Calculated properties

r²SCAN gives Au5Hf (C2/m) an unscreened free-carrier plasma energy ħω_p of 5.16 eV, an unscreened plasma energy (minimum over polarisation directions) of 4.65 eV, an energy of the lowest plasmon mode of 11.02 eV, a solar absorptivity of the opaque material of 43 %, a visible light transmittance of a 10 nm film of 30 % and a hyperbolic bandwidth of 0.00 eV.

r²SCAN gives Al5Pt3Y (Pnma) a mean Y Bader volume of 15.7 Å³, a mean Pt Bader volume of 34.5 Å³ and a mean Al Bader volume of 6.8 Å³.

r²SCAN+rVV10 gives KPbPu2Cl8 (Pmmm) a net magnetization of 0.39 T and a Fermi-level spin polarization of 100 %.

r²SCAN shifted to the HSE06 gap gives Li3Y2BiSe6 (C2/m) an optical absorption edge at 1 μm⁻¹ (direct transitions only) of 3.38 eV, a calculated absorption edge offset above E_g of 0.48 eV, an optical absorption edge at 10 μm⁻¹ (direct transitions only) of 3.48 eV, an α_direct at λ = 589 nm of 0.00 per μm and a photovoltaic efficiency limit of a 0.5 μm film from direct optical transitions of 1.6 %.

r²SCAN+rVV10 predicts that Ca2Ba2Sb2O (I4/mmm) has a bulk elastic modulus of 45 GPa.

HSE gives YCeK2O4 (P2/m) a largest absolute integrated magnetization in any Ce atomic sphere of 0.93 μ_B.

r²SCAN gives BaMgAgGa2 (Imm2) a CIELAB lightness L* of 82, a CIELAB a* (+ red, − green) of -5, a CIE b* of 4 and a chroma C* of 7.

HSE gives ZnCo3P4O14 (P21/c) a largest absolute integrated magnetization in any Co atomic sphere of 2.63 μ_B.

HSE predicts that IrLaP2 (R-3m) has a calculated energy gap of 0.00 eV.

r²SCAN predicts that PdRu5V4 (P4/mmm) has an enthalpy of formation of -0.24 eV per atom.

r²SCAN shifted to the HSE06 gap gives KP2TeO8 (P-3) a n_o(589 nm) of 1.84 and a refractive index n in the crystallographic c direction at λ = 589 nm of 2.04.

r²SCAN predicts that TiPbAg2F8 (P2/m) has an average electron effective mass of 6.10 m₀.

r²SCAN+rVV10 predicts that Tl3CmCl6 (P21/c) has a Cm spin moment magnitude (with SOC) of 6.50 μ_B and a total spin magnetic moment with spin-orbit coupling of 6.83 μB per formula unit.

r²SCAN predicts that Hg2Rh (P4/mmm) has a mean Rh Bader volume of 16.9 Å³ and a mean Hg Bader volume of 23.4 Å³.

r²SCAN+U+rVV10 shifted to the HSE06 gap predicts that C4H14N2O10Te2V2 (P-1) has an optical absorption edge at 1 μm⁻¹ (direct transitions only) of 4.24 eV, a calculated absorption edge offset above E_g of 0.06 eV, an optical absorption edge at 10 μm⁻¹ (direct transitions only) of 4.29 eV, an α_direct at λ = 589 nm of 0.00 per μm and a photovoltaic efficiency limit of a 0.5 μm film from direct optical transitions of 0.0 %.

r²SCAN predicts that Rh3S8 (R-3) has an average volume per atom of 16.7 A^3/atom.